With GGA-PBE, we obtain for L12 Fe$_{3}$Pd (ferromagnetic) a calculated band gap of 0.00 eV.
Calculations on SnO (space group Pmn21) (-1.2% biaxial strain in the (010) plane) with rVV10 yield a maximum first-shell bond length around oxygen of 2.186 Å and an ε$_{⊥}$ (normal to the (010) plane) of 0.602 %.